DFT results

Q: What does r²SCAN+SOC give for p-type conduction in BiAsS₃ in Pnma (remark: The undoped crystal's own electrons and holes change the coefficient by 10 μV/K or more up to 10¹⁹ per cm³ at 900 K, and the second set's often at heavier doping and lower temperature too. Those values hang on the gap, and on giving electrons and holes the same relaxation time. r2SCAN usually makes a gap too narrow. HSE06 gives these bands a gap of 1.29 eV)?
A: The thermoelectric power (TEP) at 600 K with doping of 1e+18 per cubic centimetre is 704 uV/K, the thermoelectric power (TEP) at 600 K with doping of 1e+19 per cubic centimetre is 508 uV/K, the thermoelectric power (TEP) at 600 K with doping of 1e+20 per cubic centimetre is 312 uV/K and the thermoelectric power (TEP) at 600 K with doping of 1e+21 per cubic centimetre is 125 uV/K.

Task: estimate the r²SCAN+SOC result for electrons in Ba3SrMg4F16 in Cm.
Answer: thermoelectric power (TEP) at 600 K with doping of 1e+18 per cubic centimetre -507 uV/K, thermoelectric power (TEP) at 600 K with doping of 1e+19 per cubic centimetre -311 uV/K and thermoelectric power (TEP) at 600 K with doping of 1e+20 per cubic centimetre -134 uV/K